{"compound": "In + Ta system (two neutral atoms in free space)", "system": "lowest electronic state found, relative to the separate atoms", "method": "scalar-relativistic r2SCAN", "remark": "not checked against measurements; lacks spin-orbit coupling, which matters here", "interatomic potential energy U(r) at r = 1.8 Å [eV]": 9.187, "interatomic potential energy U(r) at r = 2 Å [eV]": 3.281, "interatomic potential energy U(r) at r = 2.2 Å [eV]": 0.202, "interatomic potential energy U(r) at r = 2.4 Å [eV]": -1.158, "interatomic potential energy U(r) at r = 2.6 Å [eV]": -1.731}
{"compound": "pair of neutral Ca atoms in vacuum", "system": "lowest electronic state found, relative to the separate atoms", "method": "scalar-relativistic ωB97M-V", "remark": "not checked against measurements", "interatomic potential energy U(r) at r = 0.5 Å [eV]": 885.6, "interatomic potential energy U(r) at r = 0.6 Å [eV]": 537.8, "interatomic potential energy U(r) at r = 0.7 Å [eV]": 338.1, "interatomic potential energy U(r) at r = 0.8 Å [eV]": 210.3, "interatomic potential energy U(r) at r = 0.9 Å [eV]": 134.5, "interatomic potential energy U(r) at r = 1 Å [eV]": 92.90}
{"compound": "pair of neutral S atoms in vacuum", "system": "lowest electronic state found, relative to the separate atoms", "method": "scalar-relativistic PBE0", "remark": "not checked against measurements", "interatomic potential energy U(r) at r = 0.45 Å [eV]": 871.9, "interatomic potential energy U(r) at r = 0.5 Å [eV]": 646.1, "interatomic potential energy U(r) at r = 0.6 Å [eV]": 380.4, "interatomic potential energy U(r) at r = 0.7 Å [eV]": 241.7, "interatomic potential energy U(r) at r = 0.8 Å [eV]": 161.6, "interatomic potential energy U(r) at r = 0.9 Å [eV]": 107.9}
{"compound": "an isolated pair of neutral He and I atoms", "system": "lowest electronic state found, relative to the separate atoms", "method": "scalar-relativistic MP2", "remark": "not checked against measurements", "interatomic potential energy U(r) at r = 0.35 Å [eV]": 641.9, "interatomic potential energy U(r) at r = 0.4 Å [eV]": 461.6, "interatomic potential energy U(r) at r = 0.45 Å [eV]": 343.2, "interatomic potential energy U(r) at r = 0.5 Å [eV]": 262.2, "interatomic potential energy U(r) at r = 0.6 Å [eV]": 159.8, "interatomic potential energy U(r) at r = 0.7 Å [eV]": 99.39}
{"compound": "an isolated pair of neutral B and Ni atoms", "system": "lowest electronic state found, relative to the separate atoms", "method": "scalar-relativistic r2SCAN", "remark": "not checked against measurements", "interatomic potential energy U(r) at r = 0.8 Å [eV]": 46.51, "interatomic potential energy U(r) at r = 0.9 Å [eV]": 25.14, "interatomic potential energy U(r) at r = 1 Å [eV]": 13.15, "interatomic potential energy U(r) at r = 1.1 Å [eV]": 6.061, "interatomic potential energy U(r) at r = 1.2 Å [eV]": 1.726, "interatomic potential energy U(r) at r = 1.3 Å [eV]": -0.924}
{"compound": "Kr + Mo system (two neutral atoms in free space)", "system": "lowest electronic state found, relative to the separate atoms", "method": "scalar-relativistic LDA", "remark": "not checked against measurements", "interatomic potential energy U(r) at r = 3.5 Å [eV]": -0.087}
{"compound": "an isolated pair of neutral As and Rb atoms", "system": "lowest electronic state found, relative to the separate atoms", "method": "scalar-relativistic CCSD(T)", "remark": "not checked against measurements", "interatomic potential energy U(r) at r = 0.9 Å [eV]": 234.9, "interatomic potential energy U(r) at r = 1 Å [eV]": 155.6, "interatomic potential energy U(r) at r = 1.1 Å [eV]": 104.8, "interatomic potential energy U(r) at r = 1.2 Å [eV]": 70.92, "interatomic potential energy U(r) at r = 1.3 Å [eV]": 48.01, "interatomic potential energy U(r) at r = 1.4 Å [eV]": 32.56}
{"compound": "Xe + Pb system (two neutral atoms in free space)", "system": "lowest electronic state found, relative to the separate atoms", "method": "scalar-relativistic Hartree-Fock", "remark": "not checked against measurements; lacks spin-orbit coupling, which matters here", "interatomic potential energy U(r) at r = 1.2 Å [eV]": 174.6, "interatomic potential energy U(r) at r = 1.3 Å [eV]": 119.2, "interatomic potential energy U(r) at r = 1.4 Å [eV]": 82.93, "interatomic potential energy U(r) at r = 1.5 Å [eV]": 58.61, "interatomic potential energy U(r) at r = 1.6 Å [eV]": 41.88, "interatomic potential energy U(r) at r = 1.8 Å [eV]": 21.81}
{"compound": "Li + W system (two neutral atoms in free space)", "system": "lowest electronic state found, relative to the separate atoms", "method": "scalar-relativistic LDA", "remark": "not checked against measurements", "interatomic potential energy U(r) at r = 0.4 Å [eV]": 693.6, "interatomic potential energy U(r) at r = 0.45 Å [eV]": 496.9, "interatomic potential energy U(r) at r = 0.5 Å [eV]": 362.5, "interatomic potential energy U(r) at r = 0.6 Å [eV]": 203.1}
{"compound": "He + Ag system (two neutral atoms in free space)", "system": "lowest electronic state found, relative to the separate atoms", "method": "scalar-relativistic MP2", "remark": "not checked against measurements", "interatomic potential energy U(r) at r = 1.3 Å [eV]": 4.666, "interatomic potential energy U(r) at r = 1.4 Å [eV]": 3.147, "interatomic potential energy U(r) at r = 1.5 Å [eV]": 2.189, "interatomic potential energy U(r) at r = 1.6 Å [eV]": 1.570, "interatomic potential energy U(r) at r = 1.8 Å [eV]": 0.874, "interatomic potential energy U(r) at r = 2 Å [eV]": 0.520}
{"compound": "K + In system (two neutral atoms in free space)", "system": "lowest electronic state found, relative to the separate atoms", "method": "scalar-relativistic ωB97M-V", "remark": "not checked against measurements", "interatomic potential energy U(r) at r = 0.25 Å [eV]": 9687.1, "interatomic potential energy U(r) at r = 0.3 Å [eV]": 6455.9, "interatomic potential energy U(r) at r = 0.35 Å [eV]": 4356.7, "interatomic potential energy U(r) at r = 0.4 Å [eV]": 3058.8, "interatomic potential energy U(r) at r = 0.45 Å [eV]": 2220.6, "interatomic potential energy U(r) at r = 0.5 Å [eV]": 1656.8}
{"compound": "an isolated pair of neutral P and Lu atoms", "system": "lowest electronic state found, relative to the separate atoms", "method": "scalar-relativistic ωB97M-V", "remark": "not checked against measurements", "interatomic potential energy U(r) at r = 2 Å [eV]": -1.657, "interatomic potential energy U(r) at r = 2.2 Å [eV]": -2.611}
{"compound": "an isolated pair of neutral Kr and I atoms", "system": "lowest electronic state found, relative to the separate atoms", "method": "scalar-relativistic CCSD(T)", "remark": "not checked against measurements", "interatomic potential energy U(r) at r = 1.5 Å [eV]": 41.18, "interatomic potential energy U(r) at r = 1.6 Å [eV]": 29.40, "interatomic potential energy U(r) at r = 1.8 Å [eV]": 15.57, "interatomic potential energy U(r) at r = 2 Å [eV]": 8.259, "interatomic potential energy U(r) at r = 2.2 Å [eV]": 4.301, "interatomic potential energy U(r) at r = 2.4 Å [eV]": 2.200}
{"compound": "Zr + Rh system (two neutral atoms in free space)", "system": "lowest electronic state found, relative to the separate atoms", "method": "scalar-relativistic MP2", "remark": "not checked against measurements; less sure, as one determinant describes the pair poorly; far from CCSD(T), as second order isn't enough", "interatomic potential energy U(r) at r = 2 Å [eV]": -6.982}
{"compound": "Ar + Re system (two neutral atoms in free space)", "system": "lowest electronic state found, relative to the separate atoms", "method": "scalar-relativistic r2SCAN", "remark": "not checked against measurements", "interatomic potential energy U(r) at r = 0.3 Å [eV]": 7811.7, "interatomic potential energy U(r) at r = 0.35 Å [eV]": 5225.8, "interatomic potential energy U(r) at r = 0.4 Å [eV]": 3607.9, "interatomic potential energy U(r) at r = 0.45 Å [eV]": 2537.1, "interatomic potential energy U(r) at r = 0.5 Å [eV]": 1822.9, "interatomic potential energy U(r) at r = 0.6 Å [eV]": 1009.0}
{"compound": "pair of neutral Al atoms in vacuum", "system": "lowest electronic state found, relative to the separate atoms", "method": "scalar-relativistic Hartree-Fock", "remark": "not checked against measurements", "interatomic potential energy U(r) at r = 0.35 Å [eV]": 1121.1, "interatomic potential energy U(r) at r = 0.4 Å [eV]": 819.9, "interatomic potential energy U(r) at r = 0.45 Å [eV]": 627.4, "interatomic potential energy U(r) at r = 0.5 Å [eV]": 500.8, "interatomic potential energy U(r) at r = 0.6 Å [eV]": 294.4, "interatomic potential energy U(r) at r = 0.7 Å [eV]": 173.2}